Simulation summary

* amorphous InGaZnO4 with a low mass density of 5.53 g cm⁻³, In atom (bonded to 5 O at 2.04 to 2.29 Å), pristine, quenched model 2: LAK on r²SCAN geometries (remark: such values missed their lab check, which had only other elements; a learned potential made the glass) indium-115 quadrupolar coupling C_Q 370 MHz